Y,Ta-codoped polar orthorhombic ZrO₂ (Pca2₁) with 6.25% Y and 6.25% Ta on the cation sites, (001) film at -2% biaxial strain, one quasi-random Zr28Y2Ta2O64 cell, uniform polarization reversal through the tetragonal structure; r²SCAN (remark: the same calculation in r2SCAN+rVV10 missed its lab check; real films switch at far lower fields); intrinsic E_c from the steepest slope of the path (forward): 11.1 MV/cm; intrinsic coercive field from the maximum slope of the switching path, backward: 9.6 MV/cm
bond scission of adsorbed CH₃CH(CH₃)OH that gives CH₃CH(CH₂)OH* and H* on tungsten (110); harmonic transition-state theory on RPBE//rev-vdW-DF2; log10 of the rate constant of the forward reaction in s⁻¹ at 200 °C: 3.8; log10 of the rate constant of the forward reaction in s⁻¹ at 300 °C: 5.2; log10 of the rate constant of the forward reaction in s⁻¹ at 400 °C: 6.2; log10 of the reverse rate coefficient in s⁻¹ per surface site at 300 °C, for unit coverages of the reacting species: 2.9; log10 of the reactive sticking probability at 300 °C: -9.5
a single Ti adatom at a close-packed step of Cu(100); PBEsol (remark: the same calculation in r2SCAN+rVV10 missed its lab check on metal adatoms); adatom binding energy at the foot of the step, relative to the free atom (negative if bound): -4.842 eV
post-reaction complex of the abstraction RuCl₄ + SiCl₃ → RuCl₃ + SiCl₄ in the gas phase, doublet; ωB97X-D3(BJ); length of the Ru–Cl bond that is cleaved in the reaction: 2.52 Å; Ru–Cl Mayer BO (bond cleaved in the reaction): 0.37; r_Si–Cl (bond formed during the reaction): 2.06 Å; MBO(Si–Cl) for the bond formed during the reaction: 1.05
gas-phase ion-pair formation e⁻ + RhCp(NCMe) → Rh(NCMe)⁺ (rearranged) + Cp⁻ + e⁻, NCMe: acetonitrile; r2SCAN-D4//ωB97X-D3(BJ) (remark: not checked against measurements); thermochemical threshold E_th(0 K): 7.87 eV
the reaction 13/3 Al(C2H5)3(g) + TiBr4(g) → Al3Ti(s) + 4/3 AlBr3(g) + 13 C2H4(g) + 13/2 H2(g); rev-vdW-DF2 (remark: this method missed its lab check, putting depositions too far uphill); ΔE_elec of reaction: 10.80 eV; reaction free energy at 200 °C with each gas at 1 bar: -0.42 eV; reaction free energy at 300 °C with each gas at 1 bar: -2.38 eV; reaction free energy at 400 °C with each gas at 1 bar: -4.31 eV
BPSG (Si₂₈B₆P₄O₇₅ model, Si:B:P = 14:3:2), reaction Si-O + HF → Si-F + H-O of one molecule with one Si-O bond, at one 1.62 Å bond picked as typical, with the attacked Si bonded to 4 O, and the leaving O to 2 Si at an angle of 143° to the bond; PBE0-D3(BJ) on r2SCAN+rVV10 geometries (remark: the glass is a bond-switching model; the highest of 2 saddles); calculated transition-state band gap at Γ: 7.73 eV
boron phosphide in #216, 1/6[11-2](111) slip, in the glide set; HSE06 on r2SCAN geometries (remark: not checked against measurements); unstable stacking energy, atoms relaxed only perpendicular to the fault plane: 3059 mJ/m²; generalised stacking fault energy at complete slip, with relaxation restricted to the normal direction: 73.3 mJ/m²
the gas-phase dissociative electron attachment e⁻ + PbMe → Pb⁻ + CH3; PBE0-D3(BJ)//ωB97X-D3(BJ) (remark: not checked against measurements); thermochemical threshold E_th(0 K): 1.04 eV
gaseous SF6, name: sulfur hexafluoride; CCSD(T)//ωB97X-D3(BJ); AEA: 1.05 eV
4H-silicon carbide in #186, Ta incorporated on the C sublattice, 4H polytype, quasi-cubic (k) C site, charge +1, Ta relaxed off the site, no free-carrier scattering, averaged over directions; PBEsol (partly with r2SCAN force constants) + T-matrix and Boltzmann transport (remark: the same calculation in r2SCAN missed its lab check on dopants that give free carriers; the defect's scattering is probably a little low; from a small supercell, whose images affect the defect strongly); threshold defect concentration (10% decrease in lattice thermal conductivity κ_lat, 300 K): 7.3e+17 cm⁻³; threshold defect concentration (50% decrease in lattice thermal conductivity κ_lat, 300 K): 1.6e+19 cm⁻³
the reaction cyclo[CH2CH2CH2CH2CH]* → cyclo[CH2CH2CH2CHCH]* + H* on Rh(111); rev-vdW-DF2 (remark: the saddle is mainly another motion than the bond's breaking); C-H separation at the saddle point for the dissociating bond: 1.16 Å; magnitude of the imaginary frequency at the transition state in the rigid-slab approximation: 118 cm⁻¹; net adsorbate charge at the transition state from Bader analysis: 0.02 e; ZPE difference between transition state and initial state: -0.02 eV